formula & space group & case & observed & method & remark & result \\
\hline
ReSTe & F$\bar{4}$3m & Ge$_{Re}$ defect, 1 in 16 & - & PBEsol+SOC & doubtful & net spin magnetic moment per cell 0.075 μ_B; maximum local spin moment 0.015 μ_B \\
(110) L10 NiFe surface & - & 5.2 Å film & - & GGA-PBEsol & - & average DOS within approximately ±0.2 eV of the Fermi level 1.010 states/eV per atom; spin polarisation near the Fermi level -61.77 %; maximum local spin moment 2.919 μ_B \\
Sn$_4$InNi$_2$Y$_4$ & P$\bar{1}$ & neutral In$_{i}$ defect, 33-atom cell & - & r²SCAN & - & average DOS within approximately ±0.4 eV of the Fermi level 0.462 states/eV per atom \\
Zr$_3$N & P$\bar{3}$1c & - & - & vdW-DF3-opt1 & - & cell volume per atom 17.9 A^3/atom \\
VSiO3 & C2/c & (001) surface, 9.9 Å film & - & HSE03 & not the ground state & maximum local spin moment 2.404 μ_B \\
Ti$_2$Si$_2$MoC$_5$ & P3m1 & - & - & GGA-PBEsol & - & average DOS within approximately ±0.4 eV of the Fermi level 0.316 states/eV per atom \\
Al2Se3 & Imm2 & - & Al2Se3 (wurtzite, P63mc): band gap 3.1 eV (298 K) & GW (G0W0@r²SCAN) & - & calculated energy band gap 2.74 eV \\
CuIr$_2$Mg$_3$ & C2/m & - & - & GGA-PBEsol & - & average DOS within approximately ±0.4 eV of the Fermi level 0.301 states/eV per atom \\
AlGaRhRuTa$_2$ & Amm2 & - & - & GGA-PBEsol & doubtful: it relaxed to a cell whose proportions differ from the given one's by over 8% & average DOS within approximately ±0.4 eV of the Fermi level 0.449 states/eV per atom; Voigt–Reuss–Hill shear modulus 69.08 GPa; aggregate Young's modulus Y (VRH) 187.5 GPa; formation energy referenced to the P$\bar{6}$m2 phases of Ta$_2$Rh$_2$GaAl and Ta$_2$Ru$_2$GaAl -14.15 meV per atom; Poisson's ratio ν$_H$ in the Hill approximation 0.357; longitudinal wave speed c$_L$ in a polycrystal 5.025 km/s \\
In$_4$GaAlN$_6$ & R3 & substitutional Ge impurity at the In site (site 2 of 2), substitution level 1/8 & - & MS-B86bl & doubtful: it includes the strain energy of another functional's geometry & ΔE$_{sub}$ 0.56 eV \\
(010) MoYN$_3$ surface & Ama2 & 14.4 Å film & - & GGA-PBEsol & - & valence band maximum below the vacuum level 4.76 eV \\
RuPtO4 & I41md & - & - & HSE & - & average DOS within approximately ±0.4 eV of the Fermi level 0.187 states/eV per atom \\
(001) UK$_2$O$_4$ surface & I4/mmm & 19.8 Å film & - & MGGAC & - & calculated energy band gap 2.09 eV \\
(100) MnMgSi surface & P4/nmm & 7.6 Å film & - & LDA & - & total magnetic moment per atom 0.76 μB/atom \\
PtV4MnC2 & Immm, #71 & - & - & r²SCAN & - & average distance from Mn to its 2 nearest neighbors 2.101 Å \\
(010) Al$_2$InNAs$_2$ surface & Cm & 7.5 Å film & - & r²SCAN+D3(BJ) & - & EA 3.73 eV \\